crystal & space group & theory & remark & result \\
\hline
rhombohedral CdIn2GeO6 & R3, rhombohedral & DFT (PBEsol) & without LO-TO splitting & maximum zone-center phonon frequency (no LO-TO splitting) 624 cm^-1 \\
triclinic MnHfF6 & P-1, triclinic & PET-OMat-S (machine-learned potential) & - & polycrystalline shear modulus in the Voigt-Reuss-Hill approximation 26.29 GPa; Hill-averaged Young's modulus 69.03 GPa; ω_max(Γ) of the simulation cell 636.9 cm^-1; Poisson's ratio (Voigt–Reuss–Hill average) 0.313; longitudinal sound speed in the polycrystalline material 4.876 km s⁻¹; polycrystalline shear wave velocity 2.545 km s⁻¹ \\
tetragonal Hf4FeNi & P4/mmm, tetragonal & AM05 & - & cell volume per atom 17.0 Å^3/atom \\
trigonal ordered Hf0.5Ti0.5N & P-3m1, trigonal & HISS & - & N(E) within ~0.2 eV of EF 0.256 states/eV per atom \\